When defect chalcopyrite zinc indium selenide is calculated with GGA-PBE, the lowest optical phonon frequency at Γ (imaginary shown as negative) is 64.87 cm^-1.

We ran GGA-PBE on Ba2ZrSnO6 (space group #123) and found that its lowest optical phonon frequency at Γ (imaginary shown as negative) is 79.22 cm^-1, its mean high-frequency relative permittivity is 4.762, its zero-frequency electronic refractive index (directional average) is 2.182 and its optical birefringence (extraordinary minus ordinary) is 0.009.

When MgCd2S3 (space group #119) is calculated with GGA-PBE, the lowest optical phonon frequency at Γ (imaginary shown as negative) is 52.32 cm^-1 and the mean high-frequency relative permittivity is 5.299.

When IrRhAl2 (space group #123) (biaxially strained by -1% in the (001) plane) is calculated with GGA-PBEsol, the lowest optical phonon frequency at Γ (imaginary shown as negative) is 125.2 cm^-1.